Calculated properties

Task: estimate the DFT-r2SCAN result for tin on the aluminum site (site 6 of 7) in monoclinic Al₇P₅As₂ (Cm) (1 out of 21) (remark: doubtful).
Answer: substitution energy 2.28 eV

Q: What does DFT (LDA) give for bromine on the sulfur site in tetragonal In₂GeSTe₂ (I4mm) (1 out of 5) (remark: doubtful: it includes the strain energy of another functional's geometry)?
A: The substitution energy is -0.37 eV.

Task: estimate the SevenNet-l3i5 (machine-learned potential) result for silicon on the antimony site in tetragonal rhodium zinc antimonide (Rh₄Zn₃Sb) (I4/mmm) (1 out of 4).
Answer: substitution energy -1.39 eV

Task: estimate the PET-MAD-S 1.6 (machine-learned potential) result for Pt substituting for Rh in MgRh2 (Fd-3m) (1 in 16).
Answer: substitution energy -0.72 eV